Computed values

| compound | symmetry | case | theory | remark | result |
|---|---|---|---|---|---|
| TaSi2 | P6_222 | H_i migration | r²SCAN | not checked against measurements | diffusion barrier along [001] without ZPE correction 0.42 eV; Em along [001] (with ZPE) 0.41 eV |
| clean InP (111)A substrate with the (2×2) surface structure | - | reaction Ga(CH3)3(g) → Ga(CH3)2* + CH3* (dissociative adsorption; Ga(CH3)2 goes to the P atom and CH3 to the In atom) at two bonded surface atoms (bare In and bare P), A = 1.80 nm² per surface cell | r2SCAN+rVV10 | this method missed its lab check on barriers | Ea (relative to the adsorbed state) 0.15 eV; energy of the transition state above the separated reactants -0.69 eV; activation energy of the reverse reaction 0.67 eV; overall energy barrier (largest rise from any state to a later one) 0.15 eV |
| amorphous Ga-Zn-O with Ga:Zn = 1:5 | - | O atom (neighbours Zn at 1.83 Å (which has 3 O), Zn at 1.89 Å (5 O), Zn at 1.94 Å (4 O); 3.22 Å from the defect) at an O vacancy (charge +2; the missing O was bonded to 4 Zn; nearest metals Zn at 2.3 Å, Zn at 2.7 Å, Zn at 2.8 Å, Zn at 3.4 Å and Zn at 3.7 Å), broadening of 1 eV, energy axis shifted so the ZnO peak matches experiment | LAK with a full core hole on r2SCAN geometries | not checked against measurements; a learned potential made the glass | absolute height of the 1st of 3 peaks in the oxygen K-edge absorption spectrum 0.86 Mb; O K-edge XAS peak cross-section (peak 2 of 3) 0.53 Mb; peak absorption cross section σ_peak at the oxygen K edge (3rd peak out of 3) 0.41 Mb |
| InGaZnO4 in the amorphous phase | - | O atom (bonded to 2 In, 1 Ga and 1 Zn; 2.41 Å from the defect) at an O vacancy holding one H (charge -1; as H on metal; the missing O was bonded to 3 In; nearest metals In at 1.7 Å, In at 1.8 Å, In at 2.2 Å, Zn at 3.1 Å and In at 3.2 Å) | HSE06 on r2SCAN geometries | such values missed their lab check; a learned potential made the glass; it may ionize in a larger cell; metals trap two of the electrons, and in HSE06 such forms are almost never as stable as charge +1 | ¹⁷O quadrupolar coupling constant C_Q -1.54 MHz |
| tetragonal SrTiO3 | I4/mcm | substitutional vanadium impurity at the Ti site, spin magnetic moments of 0 and 1 μB in charge states +1 and 0, respectively | DD-r2SCAN | depends on the cell's size; may include a distortion of the host itself; such values missed their lab check | full width at half maximum of the emission band at 0 K for hole capture at charge 0 0.52 eV |
| gas-phase ligand exchange CoCp2 + Al(CH3)3 → Co(CH3)Cp + Al(CH3)2Cp | - | - | transition-state theory with Eckart tunneling on PW6B95-D3(BJ)//ωB97X-D3(BJ) | not checked against measurements; in ωB97M-V at 300 °C it's limited by the products' separation, so only an upper bound; needs a change of spin, so may be far slower; another path, which needs no crossing of spins, may set the rate | decadic logarithm of the limiting high-pressure rate constant k∞ in cm³ molecule⁻¹ s⁻¹ at 100 °C on the quartet potential energy surface -21.7; decadic logarithm of the limiting high-pressure rate constant k∞ in cm³ molecule⁻¹ s⁻¹ at 200 °C on the quartet potential energy surface -18.7; decadic logarithm of the limiting high-pressure rate constant k∞ in cm³ molecule⁻¹ s⁻¹ at 300 °C on the quartet potential energy surface -16.8; decadic logarithm of the limiting high-pressure rate constant k∞ in cm³ molecule⁻¹ s⁻¹ at 400 °C on the quartet potential energy surface -16.0 |
| amorphous In-Ga oxide (In:Ga = 1:2) | - | O atom (bonded to 2 In and 2 Ga at 1.86 to 2.62 Å), defect-free, quenched sample 3 | r²SCAN | such values missed their lab check; a learned potential made the glass | ¹⁷O quadrupolar coupling constant C_Q -2.73 MHz; electric-field-gradient (EFG) asymmetry η 0.39 |
| Ir substituting for one Ru atom at a depth of 4.2 Å in Ru(0001) | - | - | RPBE on rescaled rev-vdW-DF2 geometries | the same calculation in rev-vdW-DF2 missed its lab check on pure metals | substitutional formation energy E_form (Ir supplied by solid iridium, Ru removed to solid ruthenium) -0.24 eV |
| cubic AlSb | - | substitutional W impurity at the Al site (W_Al), q = +1, S = 2/2, without phonon–carrier scattering, n_def = 1×10²⁰ cm⁻³ | PBEsol (partly with r2SCAN force constants) + T-matrix and Boltzmann transport | the same calculation in r2SCAN missed its lab check on dopants that give free carriers; the defect's scattering is probably a little low; leaves out scattering by the defect's spin or reorientation | relative lowering of the 300 K lattice thermal conductivity 57 %; increase in thermal resistivity at 300 K 33 m K/kW |
| hydroxylated monoclinic HfO2(-111), with 2.3 terminal OH, 2.3 bridging OH and 2.3 H2O per nm² | - | N atom (bonded to 2 C and Hf; N-C 1.45 Å, N-Hf 2.07 Å; one of 2 alike) of intact adsorbed Hf(NMe2)4, coverage 0.76 per nm² | HSE06 ΔSCF on r2SCAN+rVV10 geometries | its lab check passed, but had no case like this; at best metastable, as a reacted form is lower; a bond of the surface opens | N 1s binding energy (referenced to the vacuum level of the adsorbate-free surface, calibrated to one measured line) 402.21 eV |
| alpha-cristobalite SiO2 (101) surface carrying 4.9 × 10¹⁴ single silanols/cm² | - | band of the Si-O stretch of OH bonded to Si (mixed with the bend of OH bonded to Si; motion of the slab's own bonds; the lower in wavenumber of 2 such; 2 modes per cell) at the reacting site before the step O-SiMe3* + AlMe2(OiPr) → O-AlMe(OiPr)* + SiMe4 (earlier: SiMe3(NMe2) binds at O-H and loses NMe2 as HNMe2), in-plane cell area of 1.6 nm² | r2SCAN+rVV10 | such values missed their lab check in r2SCAN+rVV10 | harmonic wavenumber of the lowest mode in the band 897 cm⁻¹; highest harmonic frequency in the band 912 cm⁻¹; harmonic vibrational wavenumber for light polarised along the surface normal 909 cm⁻¹; band position (harmonic, electric vector parallel to the surface) 903 cm⁻¹ |
| cubic BN | - | substitutional Mg impurity at the B site (Mg_B), charge +1, spin 1, about C3v symmetry, nucleus: N with 3 B at 1.51 to 1.53 Å and 1 Mg at 1.85 Å, with the most spin, mean of 3 alike | HSE | probably depends on the cell's size | isotropic ¹⁴N hfcc 6.19 MHz; ¹⁴N anisotropic hyperfine constant b (A∥ = a + 2b) 8.42 MHz; e²Qq/h (¹⁴N) -0.53 MHz; EFG asymmetry (Vxx − Vyy)/Vzz 0.23; Voronoi spin population of the atom 0.298 electrons; spin-up minus spin-down s occupation in the atom's PAW sphere 0.009 electrons |
| amorphous Ga-Zn-O with Ga:Zn = 1:1 | - | O atom (neighbours Ga at 1.83 Å (which has 4 O), Zn at 1.92 Å (3 O), Zn at 1.92 Å (4 O); 2.86 Å from the defect) at an O vacancy (charge 0; the missing O was bonded to 1 Ga and 2 Zn; nearest metals Ga at 1.5 Å, Zn at 1.6 Å, Zn at 1.7 Å, Zn at 3.5 Å and Zn at 3.6 Å) | r2SCAN with a full core hole | such values missed their lab check; a learned potential made the glass | O K-edge onset energy relative to that of the same atom in the defect-free cell -0.20 eV; centre-of-gravity shift of the O K-edge absorption spectrum with respect to the same atom in the defect-free cell 0.01 eV |
| PdSi | Pnma | freestanding [001]-oriented nanowire, 0.43 nm in diameter,, wire stoichiometry Pd3Si3, 6 atoms in the 1D unit cell, temperature 300 K, axial current flow | PBEsol on rescaled r2SCAN geometries | not checked against measurements; partly reconstructed from the ideal cut; gapped, so only thermal carriers conduct and the value is very unsure | ballistic conductance Gb 0.000 G₀; ballistic conductance per unit cross-sectional area 0.000 ×10¹⁵ S/m²; ballistic conductance per unit area relative to bulk 0.000; conductivity normalised by its bulk value at the same constant τ 0.000 |
| p(2×2) asymmetric-dimer phase of clean Si0.5Ge0.5(100) | - | surface Si atom (bonded to 3 Ge, and to C of the adsorbate; 0.4 Å below the adsorbate-free surface's top heavy atom) beside reacted InMe3 (split into CH3In (on Ge and Si), CH3 (on Ge) and CH3 (on Si)), surface coverage 0.82 nm⁻² | r2SCAN on r2SCAN+rVV10 geometries | one random arrangement of the alloy; other products may be lower | ground-state QTAIM charge of Si 1.05 e; final-state partial charge on Si from Bader analysis, including the charge of the core hole 0.01 e |
| the reaction Rh(acac)(CO)2* → Rh(acac)(CO)* + CO* on Rh(111) precovered with 15.9 Zn per nm² | - | 1.57 nm² cell, acac: acetylacetonate | harmonic transition-state theory on r2SCAN+rVV10//rev-vdW-DF2 | the same calculation in rev-vdW-DF2 missed its lab check on clean surfaces' barriers; the slab's lower magnetic state isn't used; may be too fast, as any rise to the separated fragments isn't counted | log10(kf/s⁻¹) at 200 °C 6.5; log10(kf/s⁻¹) at 300 °C 7.7; log10(kf/s⁻¹) at 400 °C 8.5; log10 of the reactive sticking coefficient at 300 °C -0.5 |
| transition state for the gas-phase ligand-exchange reaction Mo(CH2CHCH2)4 + AlH3 → MoH(CH2CHCH2)3 + AlH2(CH2CHCH2) | - | singlet PES, step 1/2 | ωB97X-D3(BJ) | - | magnitude of the imaginary wavenumber 104 cm⁻¹; net charge of the first reactant fragment from Hirshfeld population analysis 0.29 e |
| hydroxylated m-ZrO2(001) surface at a bridging OH coverage of 7.5 nm⁻² | - | band of the O-H stretch of hydrogen-bonded OH bonded to two Zr (one mode per cell) at the reacting site after the step O-H* + HfCl4 → O-HfCl3* + HCl, in-plane cell area of 1.1 nm² | rev-vdW-DF2 | such values missed their lab check in r2SCAN+rVV10; the product may have lower forms | ν̃_harm 3053 cm⁻¹ |
| rutile SnO2 | P4_2/mnm | substitutional C impurity at the O site (C_O), M_tot = 1 μ_B at q = +5, M_tot = 0 μ_B at q = +4, metastable state at q = +4 | r²SCAN | it has rearranged away from the named sites; one charge is never the lowest (negative U); the same atoms are lower as another defect; an unsure charge correction; such barriers missed their lab check, and real ones can be far lower | height of the crossing point above the initial-state minimum in the configuration coordinate diagram, hole capture at q = +4 0.06 eV |
| amorphous phase of In-Ga-Zn-O with 2:1:3 cation stoichiometry | - | Ga atom (bonded to 4 O at 1.81 to 1.89 Å), melt-quench model no. 4, without defects | r²SCAN | such values missed their lab check; a learned potential made the glass | ⁷¹Ga quadrupolar coupling constant C_Q 15.3 MHz; electric-field-gradient (EFG) asymmetry η 0.64 |
| RuO2 | P4_2/mnm | rutile-type structure, uniaxial tension along [110], other stresses relaxed | r²SCAN | run without spin, though a magnetic state lies lower at the highest stress; past the peak, where the crystal may have given way; past the first instability in r2SCAN | length of the most stretched Ru–O bond at 9.7% tensile strain 2.027 angstrom |
| GaN(10-10) with 6.1 × 10¹⁴ NH2 cm⁻² replaced by Br, starting from one NH2 per top Ga and one H per top N | - | reaction NH2(surface) + HBr(g) → Br(surface) + NH3(g), surface area of 0.99 nm² per cell | RPBE//r2SCAN+rVV10 | not checked against measurements | cumulative average reaction energy up to this coverage, starting from zero -0.76 eV; average reaction energy from 4.1 per nm² to this coverage -0.36 eV |
| TiSi2 | Fddd | Hf randomly substituted for Ti, 74% of Ti sites, equivalent to 24.8 per 100 total lattice sites, no thermal vibrations, isotropic average | r2SCAN + Kubo-Greenwood on PBEsol geometries | over 15% unsure, as the sampled cells differ; the extrapolation to zero broadening is over 20% unsure; unreliable and perhaps mostly an artifact, as the method gives even the perfect crystal a sizable resistivity | residual (zero-temperature) resistivity 3.5 μΩ-cm; concentration-normalised residual resistivity of the defects 0.14 μΩ cm per % of sites |
| amorphous In-Zn-O with In:Zn = 1:1 | - | O atom (bonded to 2 In and 2 Zn; 3.84 Å from the defect) (the lower in coupling of 2 such) at an O vacancy holding two H (charge +2; as one H on metal and a hydroxyl; the missing O was bonded to 3 In; nearest metals In at 1.9 Å, In at 2.3 Å, In at 2.7 Å, Zn at 3.3 Å and Zn at 3.4 Å) | HSE06 on r2SCAN geometries | such values missed their lab check; a learned potential made the glass; includes a lasting rearrangement of the glass | ¹⁷O quadrupolar coupling constant C_Q -1.46 MHz |
| SiH2I2* → SiH2I* + I*, Co/Si-terminated CoSi(100), 0.6 iPr-dad nm⁻² precoverage | - | 1.56 nm² cell, iPr-dad: 1,4-diisopropyl-1,4-diazabutadiene | rev-vdW-DF2 | - | r(Si···I) of the scissile bond in the transition structure 3.60 angstrom; imaginary frequency of the transition state (magnitude, rigid slab) 69 cm⁻¹; transition-state net Bader charge of the adsorbate -0.23 e; ΔE_ZPE‡ for the forward reaction -0.03 eV |
| substrate-free Hf0.5Zr0.5O2 film 8 cation layers thick, cut parallel to the (100) plane of the tetragonal P42/nmc crystal | - | indexed using lattice parameters 3.6, 3.6 and 5.2 Å, alternating planes of hafnium and zirconium, uptake of 5 H2O per 37 Å² cell on each face | r2SCAN+rVV10 | not checked against measurements; it may have no barrier to the lower form; only metastable | average surface M–O_3c bond length 2.09 angstrom; Bader partial charge averaged over surface oxygen atoms bridging 3 cations -1.30 e; avg. M–OH bond length (surface OH, bound to 1 cation) 2.10 angstrom; average Bader charge per surface OH with 1 cation neighbor -0.68 e; average metal–OH bond length of surface μ_2-OH 2.15 angstrom; average Bader charge on surface OH groups coordinated to 2 metal atoms -0.69 e |
| wurtzite AlN | - | substitutional Li impurity at the Al site next to a substitutional Ge impurity at the Al site (Li_Al–Ge_Al), charge 0, spin 1/2, about Cs symmetry, nucleus: N with 3 Al at 1.89 Å and 1 Li at 2.33 Å, with the most spin | r2SCAN on HSE06 geometries | - | e²Qq/h (¹⁴N) 4.99 MHz; Voronoi spin population of the atom 0.686 electrons |
| MgO | Fm-3m | vacancy on the O sublattice next to a substitutional Ga impurity at the Mg site (V_O–Ga_Mg), charge +1, atom: O with 5 Mg at 2.09 to 2.12 Å and 1 Ga at 2.13 Å, 2.1 Å from the defect | HSE06 ΔSCF on r2SCAN geometries | such values missed their lab check | O 1s core-level shift (CLS) referenced to the ideal bulk crystal 0.33 eV |
| uncovered (111) face of Y2O3 in its bixbyite form | - | C atom (in C5H7O2; bonded to O and 2 C; one of 2 alike) of reacted acetylacetone (enol) (split into C5H7O2 (on Y) and H (on O)), surface coverage 0.52 nm⁻² | r2SCAN on r2SCAN+rVV10 geometries | other products may be lower | ground-state QTAIM charge of C 0.70 e; peak-to-peak variation of the initial-state carbon 1s shift among like atoms 0.09 eV |
| antipolar o-HfO2 (Pbca) doped with 6.25 cat.% Sc and with H on 3.12% of the anion sites | - | stress-free, Hf30Sc2O62H2 SQS supercell, one configuration | GGA-PBEsol | not checked against measurements | energy difference from the polar Pca2_1 phase, E − E(Pca2_1) -14.8 meV per formula unit |
| NF3 adsorbed on fluorinated β-Ga2O3(010), with 2.9 terminal F and 8.7 bridging F per nm² | - | coverage 0.73 per nm², intact | r2SCAN+rVV10 | the surface is metastable, as it has a lower form | minimum N-Ga distance between adsorbate N and surface Ga 2.33 angstrom; largest F-N bond length change upon adsorption -0.027 angstrom |
| Pca2_1 HfO2 (001) slab in vacuum (6 cation layers) | - | polarization along the c axis, 1×2 cell, 2 added OH⁻ ions on the positive face and 2 added H⁺ ions on the negative face, 1 Al_Hf with 1 F_O in the 52 Å² cell, dopants in the outer cation layer of the positive polar surface | LDA on r2SCAN+rVV10 geometries | the same calculation in r2SCAN+rVV10 missed its lab check; includes a rearrangement of a face with the dopants in the middle | solute segregation energy E_segr from the film's mid-thickness (negative for favourable segregation) -0.847 eV per Al |